r²SCAN+rVV10 predicts that monoclinic Cu2MgIn2S5 in Cm has a B0 of 73 GPa.
r²SCAN predicts that L10 NiZn has a transport spin polarization (negative if minority spins dominate) of 0.00 %, a ħω_p (minimum over directions) of 5.52 eV, an ωp (maximum over directions) of 8.07 eV, a ρ × λ of 9.8 10⁻¹⁶ Ω m², a product of bulk resistivity and mean free path along the most favourable axis of 6.3 10⁻¹⁶ Ω m² and a worst-axis ρλ product of 13.6 10⁻¹⁶ Ω m².
the study of adsorption in BEEF-vdW (on RPBE's structures) gives the rhombohedral ZrTa3C4(01-18) surface in R-3m (slab: large) a σ(E_ads) of CO from the BEEF-vdW ensemble of 0.13 eV.
r²SCAN predicts that the (0001) surface of HoY3 in P63/mmc has a workfunction of 3.58 eV.
HSE06 with spin-orbit coupling where it matters, at 300 K predicts that trigonal SrMg2As2 in P-3m1 has a density of states effective mass of holes calculated with the HSE06 hybrid functional of 0.81 mₑ.
HSEsol predicts that tetragonal Sr24Hf3VO32 in P4/mmm (remark: the magnetic order is undecided) has a net magnetic moment μ of 0.02 μB per atom.
r²SCANh predicts that Hg8Zn7NiO16 in R-3m (remark: the magnetic order is undecided) has a maximum magnetic moment on an individual atom of 1.69 Bohr magnetons and a Js of 0.00 T.
r²SCAN gives orthorhombic GdNi2Hg in Pmma a B0 of 104 GPa.
r²SCAN predicts that monoclinic Ti15OsSi16 in Cm has a B0 of 159 GPa.
GGA-PBEsol predicts that orthorhombic Mo2IrB2 in Pnnm has a net magnetic moment μ of 0.00 μB per atom.
r²SCAN gives the tetragonal BaSnP(111) surface in P4/nmm a specific surface energy of 0.46 J/m^2.
HSE06 with spin-orbit coupling predicts that HgTe in P3221 has an Eg (HSE06+SOC) of 0.89 eV, a valence-band-edge spin splitting calculated with HSE06 of 54 meV, a coefficient of the k-linear term in the valence-band-edge spin splitting calculated with HSE06 of 0.68 eV Å, a Rashba contribution to the spin texture at the valence band edge (HSE06) of 0.00 %, a uniaxial share of the spin texture around the valence band maximum, calculated with HSE06 of 41 % and an overall single-axis fraction of the VBM spin texture (HSE06) of 41 %. In the lab, HgTe (phase not stated) shows a band gap of 0.0 eV (zero-gap material).